DFT results

reaction Ru(chd)(CO)3* → Ru(cyclo[CH2CHCHCHCHCH])(CO)3* + H* on Ru(0001) precovered with 7.5 O per nm², 1.59 nm² cell, chd: 1,3-cyclohexadiene by rev-vdW-DF2 -> C-H separation at the saddle point for the dissociating bond 1.53 Å, magnitude of the imaginary frequency at the transition state in the rigid-slab approximation 832 cm^-1, net adsorbate charge at the transition state from Bader analysis -0.41 e, ΔE_ZPE‡ for the forward reaction -0.21 eV
the reaction cyclo[CH2CH2CHCHCH]* → CpH* + H* on Rh(211) by rev-vdW-DF2 -> C-H separation at the saddle point for the dissociating bond 1.46 Å, magnitude of the imaginary frequency at the transition state in the rigid-slab approximation 780 cm^-1, net adsorbate charge at the transition state from Bader analysis -0.02 e, ΔE_ZPE‡ for the forward reaction -0.13 eV
CH3C(CH2)OH(ads) → CH3C(CH)OH(ads) + H(ads) on the Ir(111) surface by rev-vdW-DF2 -> C-H separation at the saddle point for the dissociating bond 1.50 Å, magnitude of the imaginary frequency at the transition state in the rigid-slab approximation 772 cm^-1, net adsorbate charge at the transition state from Bader analysis -0.17 e, ΔE_ZPE‡ for the forward reaction -0.15 eV
the reaction CH3O* → HCHO* + H* on Mo(321) by rev-vdW-DF2 -> C-H separation at the saddle point for the dissociating bond 1.57 Å, magnitude of the imaginary frequency at the transition state in the rigid-slab approximation 940 cm^-1, net adsorbate charge at the transition state from Bader analysis -0.76 e, ΔE_ZPE‡ for the forward reaction -0.16 eV
the reaction CH3NCCH2* → CH2CNCH2* + H* on Al-terminated RuAl(100) by rev-vdW-DF2 (remark: the barrier may be too low, as DFT didn't follow the whole path) -> C-H separation at the saddle point for the dissociating bond 1.82 Å, magnitude of the imaginary frequency at the transition state in the rigid-slab approximation 308 cm^-1, net adsorbate charge at the transition state from Bader analysis -1.71 e, ΔE_ZPE‡ for the forward reaction -0.14 eV
HN(CH3)2(ads) → CH3NHCH2(ads) + H(ads) on the Cu(111) surface by rev-vdW-DF2 -> C-H separation at the saddle point for the dissociating bond 2.07 Å, magnitude of the imaginary frequency at the transition state in the rigid-slab approximation 75 cm^-1, net adsorbate charge at the transition state from Bader analysis 0.16 e, ΔE_ZPE‡ for the forward reaction -0.21 eV